Calculated properties

## Ca4Pt2FeNiN2 (space group I4/mmm), +1.6% biaxial strain in the (001) plane
r2SCAN meta-GGA results
a-axis lattice constant: 7.125 Å
c-axis length: 7.100 Å
density: 6.386 g/cc
mean distance to the closest neighbouring atom: 2.333 Å
minimum first-shell distance around N: 1.772 Å
distance from nitrogen to the furthest atom in its first coordination sphere: 1.778 Å

## orthorhombic MgB₂C₂ (space group #58)
HSE06 hybrid DFT results
a-axis lattice constant: 4.607 Å
unit cell dimension b: 7.223 Å
c-axis length: 2.759 Å
density: 2.530 g/cc
mean distance to the closest neighbouring atom: 1.717 Å

## ZrScAg8 (space group P4/m)
r2SCAN meta-GGA results
a-axis lattice constant: 6.624 Å
c-axis length: 4.061 Å
density: 9.311 g/cc
mean distance to the closest neighbouring atom: 2.912 Å

## trigonal V₂SiMoC₄ (space group #156)
r2SCAN meta-GGA results
a-axis lattice constant: 3.146 Å
c-axis length: 10.71 Å
density: 4.958 g/cc
mean distance to the closest neighbouring atom: 1.918 Å
minimum first-shell distance around V: 1.889 Å
distance from vanadium to the furthest atom in its first coordination sphere: 2.030 Å

## orthorhombic barium lead lutetium oxide (BaPbLu₄O₈) (space group #38), (001) in-plane biaxial strain of +3%
r2SCAN meta-GGA results
a-axis lattice constant: 11.56 Å
unit cell dimension b: 3.445 Å
c-axis length: 10.73 Å
density: 9.116 g/cc
mean distance to the closest neighbouring atom: 2.273 Å
minimum first-shell distance around Pb: 2.388 Å

## InSb (space group Cmcm), +2.4% biaxial strain in the (010) plane
r2SCAN meta-GGA results
a-axis lattice constant: 6.221 Å
unit cell dimension b: 6.075 Å
c-axis length: 18.86 Å
density: 6.614 g/cc
mean distance to the closest neighbouring atom: 2.967 Å
minimum first-shell distance around Sb: 2.864 Å
experiment: unstrained InSb (cubic, F-43m): density = 5.78 g/cm³

## hexagonal zirconium titanium carbide (Zr₂TiC) (space group #187)
r2SCAN meta-GGA results
a-axis lattice constant: 3.182 Å
c-axis length: 15.72 Å
density: 5.840 g/cc
mean distance to the closest neighbouring atom: 2.438 Å

## monoclinic Ni-Bi compound NiBi₂ (space group #12), P = 0.5 GPa
r2SCAN meta-GGA results
a-axis lattice constant: 12.96 Å
unit cell dimension b: 4.051 Å
c-axis length: 5.541 Å
density: 11.07 g/cc
mean distance to the closest neighbouring atom: 2.681 Å
minimum first-shell distance around Bi: 2.715 Å